Simulation summary

Q: What does PBEsol give for BHfNTi (#160)?
A: The formation energy from the elements is -1.23 eV/atom.

Task: estimate the PBE result for Ta2Nb3Mo intermetallic (#164) (remark: doubtful: it includes the strain energy of another functional's geometry).
Answer: formation energy from the elements -0.02 eV/atom

Q: What does PBEsol give for Cd2Se3TeZn2 (#8)?
A: The formation energy from the elements is -0.51 eV/atom.

Q: What does MACE-MPA-0+D3(BJ) (machine-learned potential) give for MgSn5O6 (magnesium tin oxide) (#6)?
A: The formation energy from the elements is -1.64 eV/atom.

Q: What does rev-vdW-DF2 give for Bi2GeS2Te2 (#160) (remark: doubtful: it includes the strain energy of another functional's geometry)?
A: The formation energy from the elements is -0.22 eV/atom.

Task: estimate the PET-OMat-S+D3(BJ) (machine-learned potential) result for K8S3Se (#221).
Answer: formation energy from the elements -1.17 eV/atom

Task: estimate the PBE result for Ge3N8Si3 (#166).
Answer: formation energy from the elements -0.46 eV/atom

Q: What does MACE-MPA-0 (machine-learned potential) give for ZrTa2C3 (zirconium tantalum carbide) (#139)?
A: The formation energy from the elements is -0.75 eV/atom.

Task: estimate the PBEsol result for AuCu3-type YIn3 (Pm-3m).
Answer: formation energy from the elements -0.51 eV/atom

Task: estimate the PET-OMat-S (machine-learned potential) result for Ta2WPtSiGe3 (Pm).
Answer: formation energy from the elements -0.02 eV/atom

Task: estimate the PBE+D3(BJ) result for Sn3S4Se2 (C2/m).
Answer: formation energy from the elements -0.49 eV/atom

Q: What does LDA give for GeSiO4 (Pmn21) (remark: doubtful: it includes the strain energy of another functional's geometry)?
A: The formation energy from the elements is -2.49 eV/atom.